DFT results

| Compound | Space group | Case | Method | Remark | D(E) averaged from about 0.4 eV below to about 0.4 eV above E<sub>F</sub> [states/eV per atom] |
|---|---|---|---|---|---|
| Ca<sub>2</sub>CoNiN<sub>2</sub> | Pmmm, orthorhombic | Fe on the Co site (Fe<sub>Co</sub>), site fraction 1/4 | DFT (r2SCAN) | doubtful: the cells may be in different spin or electronic states, so their differences needn't come from the stated change | 0.369 |